DFT results

## the MnP-type NiSi(010) / 4 atomic planes of hcp Ru(0001) / MnP-type NiSi(010) junction, listed from the bottom up, matched at 3:13:3 surface cells, strained by up to 2.8%, each crystal's close-packed rows turned from the last one's by 3° then 3°
r²SCAN results
remark: an idealized interface; a lower structure may exist
interlayer spacing (between the Ru and the upper NiSi): 2.07 Å
shortest Ru-Si distance (between the Ru and the upper NiSi): 2.36 Å
shortest Ru-Ni distance (between the Ru and the upper NiSi): 2.46 Å

## *CH₃C(O)O → *CH₂C(O)O + *H over Ru(101̄5)
RPBE//rev-vdW-DF2 results
remark: not checked against measurements
reaction energy (each species adsorbed separately): 0.61 eV

## amorphous InGaZnO4 of low density (5.24 g/cm³), O atom (neighbours In at 2.11 Å (which has 4 O), In at 2.14 Å (4 O), In at 2.20 Å (5 O), In at 2.32 Å (6 O); 3.58 Å from the defect) at an O vacancy holding one H (charge 0; as H on metal; the missing O was bonded to 2 In and 1 Zn; nearest metals In at 1.8 Å, In at 1.9 Å, Zn at 2.2 Å, Zn at 2.5 Å and In at 3.5 Å)
r²SCAN results
remark: not checked against measurements; a learned potential made the glass; this form is never the stable one in HSE06
isotropic ¹⁷O hyperfine coupling: -38.8 MHz
principal ¹⁷O hyperfine value (smallest in size): -30.7 MHz
principal ¹⁷O hyperfine value (middle in size): -30.8 MHz
principal ¹⁷O hyperfine value (largest in size): -55.0 MHz

## non-crystalline Ga-Zn oxide of metal composition Ga:Zn = 5:1, O atom (bonded to 2 Ga and 1 Zn; 3.32 Å from the defect) (the higher in shift of 2 such) at an O vacancy holding one H (charge -1; as H on metal; the missing O was bonded to 3 Ga; nearest metals Ga at 1.3 Å, Ga at 2.0 Å, Ga at 2.4 Å, Ga at 3.0 Å and Ga at 3.5 Å)
r²SCAN results
remark: not checked against measurements; a learned potential made the glass; metals trap two of the electrons, and in HSE06 such forms are almost never as stable as charge +1; without the cell's charged background, about 0.2 eV higher per unit of positive charge; with the core hole its sign may differ
initial-state O 1s binding-energy shift (relative to its element's mean in the defect-free film): 0.29 eV
initial-state O 1s binding-energy shift (relative to the same atom without the defect): -0.01 eV

## amorphous Al₂O₃ with a surface OH density of 7.2 nm⁻², F atom (bonded to Al of the surface; accepting an H bond from O) of reacted F2 (split into 2 × F (on Al)), adsorbed at an areal density of 0.90/nm²
HSE06 ΔSCF on r²SCAN+rVV10 geometries results
remark: its lab check passed, but had no case like this; one small patch, and a learned potential made the glass; the surface is metastable, as it has a lower form; other products may be lower
core-level F 1s binding energy (from the vacuum level of the adsorbate-free surface, calibrated to one measured line): 691.17 eV

## C at the asymmetric 35.4° grain boundary (1 -4 1)/(-11 -4 5) (Σ27) in bcc Mo, lowest arrangement found, 1.58 solute atoms per nm²
LAK + Landauer transport results
remark: the same calculation in r2SCAN missed its lab check on pure metals' clean boundaries; the solute changed the boundary's structure
specific resistance added to the clean boundary's: 0.044 fΩ m²
specific resistance: 1.04 fΩ m²
mean electron reflection probability (incident from the (1 -4 1) grain): 55.4 %
mean electron reflection probability (incident from the (-11 -4 5) grain): 54.6 %
Landauer conductance per area: 0.5288 ×10¹⁵ S/m²

## perovskite-type SrTiO₃, stress-free, space group Cc
HSE06 on r²SCAN+rVV10 geometries results
remark: not checked against measurements
theoretical band gap: 3.49 eV

## the reaction CH4* → CH3* + H* on Al/Ni-terminated NiAl(110)
RPBE//rev-vdW-DF2 results
remark: not checked against measurements
reaction energy (each species adsorbed separately): 1.03 eV